{"formula": "extra Cu atom in organosilicate glass (SiCOH) with CH2 as a quarter of its bridges", "case": "+1 charge state, average over supercells", "xc": "r²SCAN", "remark": "not checked against measurements; the glass is a bond-switching model", "diffusion barrier for 10 Å of travel starting at the global-minimum site [eV]": 0.77}
{"formula": "the gas-phase ligand exchange SiCl4 + BH3 → SiHCl3 + BH2Cl", "xc": "ωB97M-V//ωB97X-D3(BJ)", "remark": "not checked against measurements", "298 K activation enthalpy for the singlet channel measured from the separated-reactant asymptote [kJ/mol]": 58.9}